Calculated properties

[HSE06-D3(BJ)//r²SCAN+rVV10] dimer-reconstructed Si(100)-(2×1) surface with each dimer atom capped by one H, etch step (*Si)SiF3 + HF(g) → *SiH + SiF4(g) (HF breaking the last Si-Si back bond; once the site has reacted with 2 HF), 1.18 nm² cell (remark: not checked against measurements): adsorption energy before reaction (negative if bound) = -0.21 eV, reaction energy (from the separated reactants to the separated products) = -1.29 eV, reaction energy (from the separated reactants to the adsorbed products, before desorption) = -1.59 eV, desorption energy of the gaseous product = 0.30 eV